Simulation summary

Formula  Functional  Remark  Fraction of In atoms with coordination number 4 [%]  Fraction of In atoms with coordination number 5 [%]  Fraction of In atoms with coordination number 6 [%]  Fraction of In atoms with coordination number 7 [%]
amorphous In-Si-O (In:Si = 14:1)  DFT (r2SCAN)  a learned potential made the glass; not checked against measurements  2  37  58  3